Computed values

Ca-La compound Ca₃La₂ [R3̄m], (112̄0) surface, 3.7 Å thin film | BEEF-vdW (remark: doubtful: it includes the strain energy of another functional's geometry) | surface energy γ 0.72 J/m²
Sc5Ag4In [P4/mmm], (110) surface, 7.2 Å film | HSE06 hybrid DFT (remark: doubtful: it includes the strain energy of another functional's geometry) | surface energy γ 1.23 J/m²